Simulation summary

1. W$_{5}$Mo$_{4}$(1 0 0) (C2/m), film thickness 18.9 Å: r2SCAN meta-GGA surface energy σ 4.1 J m-2
2. Na$_{2}$S$_{2}$O$_{7}$ (sodium pyrosulphate) (P$\bar{1}$), neutral O monovacancy (site 2 of 7), 44-atom supercell, referenced to the pure elements: DFT-LDA (remark: doubtful: it includes the strain energy of another functional's geometry) E$_{f}$ 2.8 eV
3. Li$_{2}$SrAsH (Cmcm), neutral H monovacancy, 40-atom supercell, referenced to the pure elements: SevenNet-l3i5 (machine-learned potential) E$_{f}$ 0.6 eV
4. Ti7Fe4Co2 (C2/m): EAM (force field) transverse wave speed c$_{T}$ in a polycrystalline solid 3.030 km/s, Θ$_{D}$ (elastic) 415.7 K